Simulation summary

According to PET-OMat-S (machine-learned potential), LiSc in P4/mmm has an energy difference ΔE with respect to the P4/nmm arrangement having 17% dissimilar-atom pairs of 55.66 meV per atom.
According to PET-OMat-S (machine-learned potential), CoIr in P4/mmm has an energy difference ΔE with respect to the P4/nmm arrangement having 17% dissimilar-atom pairs of -16.45 meV per atom.